Relaxed structures from a DFT study of interstitial C next to interstitial F in SiC (P63mc)

They can include metastable forms and reference structures, such as a clean host or a free molecule. Learned potentials proposed many of the starting structures, and made any amorphous part.

A periodic cell (C201FSi200, charge -1), relaxed in HSE06:
402
Lattice="15.3642 0 0 -7.6821 13.3058 0 0 0 20.1129" pbc="T T T"
Si 0 0 0
Si 3.072 0 0
Si -1.536 2.663 -0.002
Si 1.536 2.663 0.002
Si 4.607 2.663 -0.002
Si 0 5.324 0.002
Si 3.071 5.324 0.002
Si -1.536 7.984 0
Si 1.536 7.984 0.001
Si 4.608 7.984 0
Si -6.146 10.644 -0.001
Si -3.073 10.643 -0.001
Si 0 10.644 0
Si 3.071 10.644 0
Si 6.144 10.643 -0.001
C 0 0 1.883
C 3.071 0 1.883
C -1.534 2.663 1.88
C 1.536 2.662 1.886
C 4.606 2.663 1.88
C 7.68 2.661 1.876
C 10.756 2.661 1.876
C -3.071 5.324 1.881
C 0 5.324 1.887
C 3.072 5.324 1.887
C 6.142 5.324 1.881
C 9.218 5.325 1.878
C -4.606 7.986 1.877
C -1.537 7.984 1.886
C 1.536 7.984 1.887
C 4.608 7.984 1.886
C 7.677 7.986 1.877
C -6.146 10.644 1.883
C -3.073 10.644 1.883
C 0 10.644 1.885
C 3.072 10.644 1.885
C 6.144 10.644 1.883
C -1.538 13.304 1.88
C 1.536 13.304 1.878
C 4.609 13.304 1.88
Si 0 1.774 2.514
Si 3.072 1.774 2.514
Si 6.141 1.773 2.504
Si 9.218 1.772 2.504
Si 12.295 1.773 2.504
Si -1.537 4.435 2.515
Si 1.536 4.436 2.517
Si 4.609 4.435 2.515
Si 7.679 4.435 2.505
Si 10.757 4.436 2.505
Si -3.074 7.096 2.514
Si -0.001 7.097 2.517
Si 3.072 7.097 2.517
Si 6.145 7.096 2.514
Si 9.218 7.106 2.498
Si -4.609 9.758 2.512
Si -1.537 9.758 2.515
Si 1.536 9.758 2.516
Si 4.608 9.758 2.515
Si 7.681 9.758 2.512
Si -6.146 12.418 2.513
Si -3.075 12.418 2.51
Si 0 12.419 2.513
Si 3.072 12.419 2.513
Si 6.146 12.418 2.51
C 0.001 1.773 4.402
C 3.071 1.773 4.402
C 6.135 1.77 4.385
C 9.218 1.77 4.385
C 12.301 1.77 4.385
C -1.537 4.435 4.406
C 1.536 4.435 4.407
C 4.608 4.435 4.406
C 7.681 4.436 4.389
C 10.755 4.436 4.389
C -3.074 7.095 4.406
C -0.001 7.097 4.408
C 3.072 7.097 4.408
C 6.145 7.095 4.406
C 9.218 7.12 4.375
C -4.609 9.76 4.402
C -1.537 9.758 4.405
C 1.536 9.759 4.407
C 4.609 9.758 4.405
C 7.68 9.76 4.402
C -6.146 12.417 4.402
C -3.078 12.417 4.397
C -0.002 12.419 4.402
C 3.073 12.419 4.402
C 6.149 12.417 4.397
Si 0 -0.001 5.025
Si 3.071 -0.001 5.025
Si 6.138 0 5.019
Si 9.218 0.003 5.028
Si 12.297 0 5.018
Si 1.536 2.658 5.027
Si 4.608 2.658 5.028
Si 7.675 2.651 5.003
Si 10.761 2.651 5.002
Si 13.828 2.658 5.028
Si -0.001 5.321 5.03
Si 3.073 5.321 5.03
Si 6.148 5.318 5.031
Si 12.287 5.318 5.031
Si 9.218 5.351 4.977
Si -4.61 7.987 5.025
Si -1.538 7.984 5.029
Si 1.536 7.985 5.03
Si 4.61 7.984 5.029
Si 7.681 7.987 5.025
Si -6.146 10.645 5.026
Si -3.074 10.646 5.026
Si -0.001 10.648 5.029
Si 3.073 10.647 5.029
Si 6.146 10.646 5.026
C 9.218 5.405 6.825
C 7.677 2.643 6.863
C 10.759 2.643 6.863
C -1.535 2.66 6.909
C 1.536 2.658 6.909
C 4.607 2.66 6.909
C 0 5.322 6.915
C 3.071 5.322 6.915
C 6.146 5.317 6.919
C 12.29 5.317 6.919
C -4.605 7.99 6.912
C -1.537 7.984 6.914
C 1.536 7.986 6.914
C 4.608 7.984 6.914
C 7.677 7.99 6.912
C -6.146 10.644 6.911
C -3.075 10.646 6.91
C -0.002 10.647 6.913
C 3.073 10.647 6.913
C 6.146 10.646 6.91
C -7.679 13.303 6.909
C -4.614 13.303 6.909
C -1.55 13.301 6.895
C 1.536 13.304 6.913
C 4.622 13.301 6.895
Si 9.218 3.658 7.408
Si 1.536 0.885 7.541
Si 4.603 0.888 7.538
Si 7.667 0.89 7.522
Si 10.769 0.89 7.522
Si 13.833 0.888 7.538
Si 0.001 3.544 7.543
Si 3.071 3.544 7.543
Si -1.538 6.208 7.544
Si 1.536 6.211 7.543
Si 4.609 6.208 7.544
Si 7.682 6.204 7.533
Si 10.754 6.204 7.533
Si -3.074 8.875 7.539
Si -0.001 8.875 7.543
Si 3.072 8.875 7.543
Si 6.145 8.875 7.539
Si 9.218 8.869 7.539
Si -4.611 11.531 7.54
Si -1.541 11.536 7.539
Si 1.536 11.538 7.546
Si 4.612 11.536 7.539
Si 7.682 11.531 7.54
Si 6.157 3.54 7.562
Si 12.279 3.54 7.562
C 8.535 3.777 9.149
C 9.9 3.778 9.15
C 1.536 0.883 9.435
C 4.578 0.879 9.434
C 7.601 0.857 9.395
C 10.835 0.857 9.395
C 13.858 0.879 9.434
C 5.991 3.544 9.449
C 12.445 3.544 9.448
C 0.039 3.553 9.434
C 3.032 3.553 9.434
C -1.523 6.223 9.434
C 1.536 6.221 9.435
C 4.594 6.223 9.434
C 7.65 6.255 9.434
C 10.786 6.256 9.434
C -3.065 8.881 9.433
C 0.003 8.882 9.434
C 3.069 8.882 9.434
C 6.136 8.881 9.433
C 9.218 8.873 9.436
C -4.614 11.526 9.435
C -1.549 11.522 9.432
C 1.536 11.547 9.434
C 4.621 11.522 9.432
C 7.685 11.526 9.435
Si 9.218 0.04 10.047
Si -1.57 13.291 10.048
Si 4.641 13.291 10.048
Si 7.481 2.624 10.129
Si 10.955 2.624 10.129
Si -1.458 2.652 10.066
Si 1.536 2.658 10.059
Si 4.529 2.652 10.067
Si -3.041 5.314 10.054
Si 0.009 5.325 10.054
Si 3.063 5.325 10.054
Si 6.113 5.314 10.054
Si 9.218 5.476 10.063
Si -4.594 8.015 10.062
Si -1.529 7.993 10.054
Si 1.536 7.994 10.054
Si 4.6 7.993 10.054
Si 7.665 8.015 10.062
Si -6.146 10.643 10.056
Si -3.074 10.645 10.056
Si 6.146 10.645 10.056
Si 0.002 10.659 10.054
Si 3.069 10.659 10.054
Si -7.672 13.298 10.058
Si -4.621 13.298 10.058
F 9.218 2.054 10.615
C 6.132 0.001 11.947
C 12.304 0.001 11.947
C 1.536 2.658 11.949
C -3.056 5.337 11.944
C 0.005 5.326 11.943
C 3.067 5.326 11.943
C 6.128 5.337 11.944
C 9.218 5.3 11.929
C -4.609 7.985 11.948
C -1.533 7.991 11.942
C 1.536 7.99 11.942
C 4.604 7.991 11.942
C 7.68 7.985 11.948
C -3.077 10.642 11.945
C -0.004 10.65 11.943
C 3.075 10.65 11.943
C 6.148 10.642 11.945
C 9.218 10.641 11.945
C -7.676 13.3 11.949
C -4.616 13.3 11.949
C -1.497 2.655 11.958
C 4.568 2.655 11.958
C 7.565 2.685 12.043
C 10.87 2.685 12.043
C 1.536 13.288 11.961
Si 9.218 1.799 12.545
Si 0.016 1.768 12.584
Si 3.056 1.768 12.584
Si 6.09 1.769 12.617
Si 12.346 1.769 12.617
Si -1.526 4.433 12.573
Si 1.536 4.434 12.572
Si 4.597 4.433 12.573
Si 7.648 4.442 12.585
Si 10.787 4.442 12.585
Si -3.064 7.102 12.57
Si 0.002 7.1 12.569
Si 3.069 7.1 12.569
Si 6.136 7.102 12.57
Si 9.218 7.094 12.571
Si -4.61 9.758 12.576
Si -1.535 9.762 12.57
Si 1.536 9.767 12.568
Si 4.606 9.762 12.57
Si 7.682 9.758 12.576
Si -6.146 12.413 12.576
Si -3.077 12.416 12.574
Si -0.001 12.425 12.573
Si 3.073 12.425 12.573
Si 6.148 12.416 12.574
C 0.006 1.77 14.476
C 3.065 1.77 14.476
C 6.123 1.764 14.498
C 9.218 1.779 14.464
C 12.312 1.764 14.498
C -1.535 4.434 14.469
C 1.536 4.434 14.466
C 4.606 4.434 14.469
C 7.68 4.447 14.476
C 10.756 4.447 14.476
C -3.07 7.099 14.464
C 0.001 7.098 14.463
C 3.071 7.098 14.463
C 6.141 7.099 14.464
C 9.218 7.094 14.461
C -4.611 9.756 14.467
C -1.537 9.759 14.464
C 1.536 9.761 14.463
C 4.608 9.759 14.464
C 7.682 9.756 14.467
C -6.146 12.414 14.469
C -3.078 12.415 14.469
C -0.006 12.422 14.47
C 3.077 12.422 14.47
C 6.15 12.415 14.469
Si 9.218 0.009 15.079
Si -1.527 2.66 15.099
Si 1.536 2.66 15.093
Si 4.599 2.66 15.099
Si 7.68 2.659 15.08
Si 10.756 2.659 15.08
Si -3.071 5.325 15.088
Si 0 5.323 15.085
Si 3.071 5.323 15.085
Si 6.142 5.325 15.088
Si 9.218 5.323 15.092
Si -4.608 7.982 15.083
Si -1.535 7.986 15.083
Si 1.536 7.987 15.083
Si 4.606 7.986 15.083
Si 7.68 7.982 15.083
Si -3.074 10.643 15.086
Si -0.001 10.649 15.084
Si 3.072 10.649 15.084
Si 6.145 10.643 15.086
Si 9.218 10.643 15.088
Si -7.681 13.302 15.09
Si -4.612 13.302 15.09
Si -1.543 13.3 15.097
Si 4.615 13.3 15.097
C 9.218 0 16.97
C -1.531 2.663 16.982
C 1.536 2.663 16.978
C 4.603 2.663 16.982
C 7.679 2.662 16.971
C 10.757 2.662 16.971
C -3.07 5.324 16.974
C 0.001 5.324 16.972
C 3.071 5.324 16.972
C 6.142 5.324 16.974
C 9.218 5.324 16.975
C -4.61 7.982 16.969
C -1.536 7.984 16.97
C 1.536 7.985 16.97
C 4.607 7.984 16.97
C 7.681 7.982 16.969
C -6.146 10.643 16.973
C -3.074 10.643 16.972
C -0.001 10.645 16.971
C 3.072 10.645 16.971
C 6.145 10.643 16.972
C -7.682 13.304 16.976
C -4.611 13.304 16.976
C -1.539 13.302 16.98
C 4.611 13.302 16.98
Si 1.536 0.887 17.603
Si 4.607 0.887 17.604
Si 7.682 0.887 17.598
Si 10.754 0.887 17.598
Si 13.828 0.887 17.604
Si 6.144 3.549 17.6
Si 9.218 3.547 17.597
Si 12.292 3.549 17.6
Si 0.002 3.551 17.605
Si 3.07 3.551 17.605
Si -1.535 6.211 17.6
Si 1.536 6.212 17.6
Si 4.607 6.211 17.6
Si 7.68 6.209 17.6
Si 10.755 6.209 17.6
Si -3.073 8.87 17.598
Si 0 8.872 17.599
Si 3.071 8.872 17.599
Si 6.144 8.87 17.598
Si 9.218 8.869 17.598
Si -4.61 11.53 17.601
Si -1.537 11.529 17.603
Si 1.536 11.533 17.598
Si 4.608 11.529 17.603
Si 7.681 11.53 17.601
C 1.536 0.888 19.493
C 4.608 0.887 19.493
C 7.681 0.887 19.489
C 10.754 0.887 19.489
C 13.828 0.887 19.493
C 6.144 3.549 19.49
C 9.218 3.548 19.487
C 12.292 3.549 19.49
C 0.001 3.551 19.494
C 3.07 3.551 19.494
C -1.535 6.211 19.491
C 1.536 6.211 19.493
C 4.607 6.211 19.491
C 7.68 6.21 19.489
C 10.756 6.21 19.489
C -3.072 8.87 19.488
C 0 8.871 19.491
C 3.072 8.871 19.491
C 6.143 8.87 19.488
C 9.218 8.87 19.489
C -4.61 11.531 19.492
C -1.537 11.529 19.492
C 1.536 11.531 19.49
C 4.608 11.529 19.492
C 7.681 11.531 19.492
Si 6.145 -0.001 20.11
Si 9.218 -0.001 20.109
Si 12.29 -0.001 20.11
Si 7.681 2.661 20.107
Si 10.755 2.661 20.107
Si -3.072 5.323 20.111
Si 6.143 5.323 20.111
Si 9.218 5.322 20.108
Si -4.608 7.984 20.108
Si 7.679 7.984 20.108

A periodic cell (C201FSi200, charge -2, net moment 1 μB), relaxed in HSE06:
402
Lattice="15.3642 0 0 -7.6821 13.3058 0 0 0 20.1129" pbc="T T T"
Si 6.146 0 0
Si 9.218 0 0
Si 4.61 2.663 -0.001
Si 7.682 2.662 0.002
Si 10.754 2.663 -0.001
Si -3.074 5.322 -0.001
Si 3.073 5.322 -0.001
Si 6.146 5.323 0.003
Si 9.218 5.323 0.003
Si -4.61 7.983 0.001
Si 4.609 7.983 0.001
Si 7.682 7.983 0.002
Si -3.074 10.642 -0.001
Si 0 10.643 -0.001
Si 3.073 10.642 -0.001
Si 6.146 10.643 0.001
Si 9.218 10.643 0.001
C 6.146 0 1.882
C 9.217 0 1.882
C 1.538 2.66 1.876
C 4.612 2.663 1.88
C 7.682 2.662 1.885
C 10.752 2.663 1.88
C 13.826 2.66 1.876
C -3.075 5.323 1.881
C 0 5.324 1.878
C 3.074 5.323 1.881
C 6.146 5.323 1.887
C 9.218 5.323 1.887
C -4.609 7.983 1.886
C -1.539 7.985 1.878
C 1.539 7.985 1.878
C 4.609 7.983 1.886
C 7.682 7.983 1.887
C -6.146 10.643 1.885
C -3.073 10.643 1.882
C 0 10.644 1.882
C 3.073 10.643 1.882
C 6.146 10.643 1.885
C -4.609 13.303 1.879
C 4.609 13.303 1.879
C 7.682 13.303 1.878
Si 0 1.772 2.508
Si 3.076 1.773 2.507
Si 6.145 1.774 2.515
Si 9.219 1.774 2.515
Si 12.288 1.773 2.507
Si -1.538 4.434 2.511
Si 1.537 4.434 2.511
Si 4.608 4.435 2.518
Si 7.682 4.435 2.519
Si 10.756 4.435 2.518
Si -3.072 7.094 2.518
Si 0 7.102 2.505
Si 3.072 7.094 2.518
Si 6.145 7.096 2.519
Si 9.219 7.096 2.519
Si -4.609 9.757 2.517
Si -1.537 9.757 2.514
Si 1.536 9.757 2.514
Si 4.609 9.757 2.517
Si 7.682 9.758 2.518
Si -6.146 12.419 2.515
Si -3.072 12.417 2.511
Si 0 12.418 2.514
Si 3.072 12.417 2.511
Si 6.146 12.419 2.515
C 0 1.768 4.386
C 3.082 1.77 4.385
C 6.147 1.773 4.401
C 9.217 1.773 4.401
C 12.282 1.77 4.385
C -1.537 4.433 4.393
C 1.536 4.433 4.393
C 4.608 4.435 4.407
C 7.682 4.435 4.407
C 10.756 4.435 4.407
C -3.072 7.094 4.407
C 0 7.112 4.382
C 3.072 7.094 4.407
C 6.145 7.096 4.408
C 9.219 7.096 4.408
C -4.609 9.757 4.406
C -1.537 9.759 4.401
C 1.536 9.759 4.401
C 4.608 9.757 4.406
C 7.682 9.758 4.407
C -6.145 12.418 4.402
C -3.068 12.416 4.396
C 0 12.418 4.401
C 3.068 12.416 4.396
C 6.144 12.418 4.402
Si 0 0.004 5.032
Si 3.079 0 5.021
Si 6.146 0 5.026
Si 9.217 0 5.026
Si 12.284 0 5.02
Si 1.54 2.65 5.015
Si 13.824 2.65 5.015
Si 4.608 2.658 5.032
Si 7.682 2.658 5.028
Si 10.756 2.658 5.032
Si -3.066 5.316 5.038
Si 0 5.341 5.002
Si 3.066 5.316 5.039
Si 6.143 5.32 5.033
Si 9.221 5.32 5.033
Si -4.607 7.982 5.033
Si -1.535 7.985 5.031
Si 1.534 7.985 5.03
Si 4.606 7.982 5.033
Si 7.682 7.984 5.032
Si -6.145 10.647 5.031
Si -3.071 10.646 5.027
Si 0 10.645 5.027
Si 3.07 10.646 5.027
Si 6.144 10.647 5.031
C 0 5.388 6.846
C 6.149 -0.001 6.909
C 9.215 -0.001 6.909
C 1.537 2.64 6.867
C 13.826 2.639 6.866
C 4.609 2.661 6.909
C 7.682 2.659 6.909
C 10.755 2.661 6.909
C -3.069 5.317 6.922
C 3.069 5.317 6.922
C 6.145 5.322 6.916
C 9.219 5.322 6.916
C -4.609 7.984 6.915
C -1.54 7.991 6.911
C 1.539 7.991 6.911
C 4.608 7.984 6.915
C 7.682 7.985 6.915
C -6.144 10.646 6.914
C -3.071 10.647 6.909
C 0 10.647 6.91
C 3.071 10.647 6.909
C 6.144 10.646 6.914
C -4.595 13.299 6.894
C 4.594 13.299 6.894
C 7.682 13.302 6.913
Si 1.552 0.892 7.525
Si 4.613 0.89 7.539
Si 7.682 0.887 7.541
Si 10.751 0.89 7.539
Si 13.812 0.892 7.525
Si 6.144 3.544 7.544
Si 9.22 3.544 7.544
Si 0 3.641 7.495
Si 4.603 6.206 7.548
Si 7.682 6.21 7.545
Si 10.761 6.206 7.548
Si -3.07 8.875 7.542
Si 0 8.871 7.542
Si 3.069 8.875 7.542
Si 6.144 8.874 7.545
Si 9.22 8.874 7.545
Si -4.605 11.536 7.54
Si -1.536 11.533 7.541
Si 1.535 11.533 7.541
Si 4.604 11.536 7.54
Si 7.682 11.539 7.548
Si 3.049 3.539 7.569
Si 12.315 3.539 7.569
Si -1.53 6.203 7.551
Si 1.53 6.204 7.551
C -0.722 3.801 9.206
C 0.72 3.802 9.208
C 1.622 0.843 9.394
C 13.742 0.843 9.394
C 4.639 0.881 9.435
C 7.682 0.885 9.436
C 10.724 0.881 9.435
C 3.236 3.547 9.447
C 12.127 3.547 9.447
C 6.187 3.553 9.435
C 9.176 3.553 9.435
C 4.619 6.224 9.437
C 7.682 6.221 9.436
C 10.745 6.224 9.436
C -1.564 6.294 9.437
C 1.565 6.295 9.437
C -3.085 8.893 9.434
C 0 8.891 9.436
C 3.085 8.893 9.434
C 6.148 8.881 9.435
C 9.216 8.881 9.435
C -4.597 11.522 9.433
C -1.534 11.532 9.435
C 1.533 11.532 9.435
C 4.597 11.522 9.433
C 7.682 11.544 9.435
Si 0 0.044 10.047
Si 3.077 5.32 10.045
Si 12.287 5.32 10.045
Si 0.001 5.395 10.023
Si -4.578 13.29 10.047
Si 4.578 13.289 10.047
Si 1.73 2.627 10.111
Si 13.633 2.627 10.111
Si 4.687 2.656 10.065
Si 7.682 2.661 10.058
Si 10.677 2.656 10.065
Si 6.149 5.326 10.052
Si 9.214 5.326 10.052
Si -4.613 7.993 10.052
Si -1.55 8.025 10.058
Si 1.55 8.025 10.058
Si 4.613 7.993 10.052
Si 7.682 7.993 10.053
Si -3.074 10.648 10.055
Si 0 10.65 10.055
Si 3.073 10.649 10.055
Si -6.148 10.659 10.052
Si 6.148 10.659 10.052
Si -1.527 13.301 10.057
Si 1.527 13.301 10.057
F 0 2.01 10.609
C 7.682 2.658 11.95
C 0 5.3 11.923
C 3.085 5.335 11.94
C 6.149 5.326 11.943
C 9.214 5.326 11.943
C 12.279 5.335 11.94
C -4.612 7.99 11.942
C -1.537 7.991 11.947
C 1.536 7.991 11.947
C 4.612 7.99 11.942
C 7.682 7.989 11.942
C -6.141 10.646 11.943
C -3.068 10.644 11.946
C 0 10.645 11.946
C 3.068 10.644 11.946
C 6.141 10.646 11.943
C -4.595 13.303 11.949
C -1.53 13.301 11.95
C 1.53 13.301 11.95
C 4.595 13.303 11.949
C 1.65 2.677 12.037
C 4.649 2.654 11.958
C 10.715 2.654 11.958
C 13.714 2.677 12.037
C 7.682 13.278 11.965
Si 0 1.795 12.534
Si 3.123 1.769 12.612
Si 6.16 1.77 12.583
Si 9.203 1.77 12.583
Si 12.241 1.769 12.612
Si -1.559 4.438 12.568
Si 1.559 4.438 12.569
Si 4.614 4.433 12.567
Si 7.682 4.435 12.569
Si 10.75 4.433 12.567
Si -3.076 7.1 12.564
Si 0 7.083 12.556
Si 3.076 7.1 12.563
Si 6.146 7.1 12.566
Si 9.218 7.1 12.566
Si -4.61 9.761 12.567
Si -1.535 9.757 12.574
Si 1.534 9.757 12.574
Si 4.609 9.761 12.567
Si 7.682 9.765 12.566
Si -6.145 12.422 12.572
Si -3.07 12.416 12.574
Si 0 12.414 12.575
Si 3.069 12.416 12.574
Si 6.144 12.422 12.572
C 0 1.777 14.461
C 3.095 1.762 14.497
C 6.153 1.77 14.476
C 9.211 1.77 14.476
C 12.269 1.762 14.497
C -1.538 4.443 14.471
C 1.538 4.443 14.471
C 4.611 4.433 14.466
C 7.682 4.434 14.466
C 10.753 4.433 14.466
C -3.076 7.098 14.462
C 0 7.093 14.456
C 3.075 7.098 14.462
C 6.146 7.097 14.462
C 9.218 7.097 14.462
C -4.609 9.758 14.464
C -1.535 9.757 14.468
C 1.535 9.757 14.468
C 4.609 9.758 14.464
C 7.682 9.76 14.463
C -6.14 12.42 14.47
C -3.068 12.414 14.47
C 0 12.415 14.47
C 3.067 12.414 14.47
C 6.14 12.42 14.47
Si 0 0.009 15.075
Si 1.537 2.659 15.074
Si 4.617 2.659 15.096
Si 7.682 2.66 15.091
Si 10.746 2.659 15.096
Si 13.827 2.659 15.074
Si -3.073 5.322 15.082
Si 0 5.321 15.083
Si 3.072 5.322 15.082
Si 6.145 5.322 15.082
Si 9.219 5.322 15.082
Si -4.609 7.984 15.081
Si -1.536 7.98 15.078
Si 1.536 7.98 15.078
Si 4.609 7.984 15.081
Si 7.682 7.986 15.08
Si -6.145 10.648 15.082
Si -3.072 10.642 15.085
Si 0 10.642 15.087
Si 3.071 10.642 15.085
Si 6.145 10.648 15.082
Si -4.603 13.3 15.095
Si -1.535 13.302 15.089
Si 1.534 13.302 15.089
Si 4.603 13.3 15.095
C 0 -0.001 16.969
C 1.539 2.661 16.969
C 4.615 2.663 16.981
C 7.682 2.663 16.978
C 10.749 2.663 16.981
C 13.825 2.661 16.969
C 0 5.323 16.972
C 3.075 5.323 16.972
C 6.147 5.323 16.971
C 9.217 5.323 16.971
C 12.289 5.323 16.972
C -4.61 7.983 16.97
C -1.536 7.981 16.968
C 1.536 7.981 16.968
C 4.61 7.983 16.97
C 7.682 7.984 16.97
C -6.146 10.643 16.972
C -3.073 10.642 16.973
C 0 10.643 16.974
C 3.073 10.642 16.973
C 6.145 10.643 16.972
C -4.607 13.301 16.981
C -1.536 13.304 16.976
C 1.535 13.304 16.976
C 4.607 13.301 16.98
Si 1.536 0.887 17.596
Si 4.61 0.887 17.603
Si 7.682 0.887 17.602
Si 10.754 0.887 17.603
Si 13.828 0.887 17.596
Si 0 3.546 17.594
Si 3.073 3.548 17.598
Si 12.291 3.548 17.598
Si 6.147 3.551 17.604
Si 9.217 3.551 17.604
Si -1.537 6.207 17.597
Si 1.536 6.207 17.597
Si 4.61 6.209 17.599
Si 7.682 6.21 17.599
Si 10.754 6.209 17.599
Si -3.073 8.868 17.597
Si 0 8.868 17.597
Si 3.073 8.868 17.597
Si 6.146 8.87 17.598
Si 9.218 8.87 17.598
Si -4.61 11.529 17.602
Si -1.537 11.53 17.601
Si 1.536 11.53 17.601
Si 4.609 11.529 17.602
Si 7.682 11.533 17.597
C 1.536 0.886 19.488
C 4.61 0.887 19.493
C 7.682 0.888 19.493
C 10.754 0.887 19.493
C 13.828 0.886 19.488
C 0 3.548 19.486
C 3.074 3.549 19.489
C 12.29 3.549 19.489
C 6.147 3.55 19.494
C 9.217 3.55 19.494
C -1.538 6.209 19.489
C 1.537 6.209 19.489
C 4.611 6.21 19.491
C 7.682 6.21 19.492
C 10.753 6.21 19.491
C -3.074 8.869 19.488
C 0 8.869 19.489
C 3.074 8.869 19.488
C 6.146 8.869 19.491
C 9.218 8.869 19.491
C -4.61 11.528 19.492
C -1.537 11.53 19.492
C 1.536 11.53 19.492
C 4.609 11.528 19.492
C 7.682 11.53 19.489
Si 0 -0.001 20.109
Si -1.537 2.661 20.108
Si 1.536 2.661 20.108
Si 0 5.321 20.109
Si -1.538 7.982 20.11
Si 1.538 7.982 20.11
Si -4.61 13.304 20.11
Si 4.61 13.304 20.11
